Computed values

With HSE12, we obtain for VFeF6 [R-3] a calculated gap between filled and empty levels of 3.284 eV and a largest spin moment on one atom of 4.331 μB.
With hybrid DFT (HSE06), we obtain for Sb substituting for Ni in H2NiC2N4 [Pnnm] (1 in 4) a calculated gap between filled and empty levels of 0.574 eV, a net spin moment of the cell of 5 μB and a largest spin moment on one atom of 1.703 μB.
With hybrid DFT (HSE06), we obtain for Ag substituting for Hg (next to 4 Te) in Hg2SeTe [R3m] (1 in 16) a calculated gap between filled and empty levels of 0.000 eV.
Calculations on a substitutional aluminum impurity at the germanium site (site 12 of 12) in ordered Sn0.0625Ge0.75Si0.1875 [Pm] (1 in 24) with AM05 yield a calculated gap between filled and empty levels of 0.000 eV.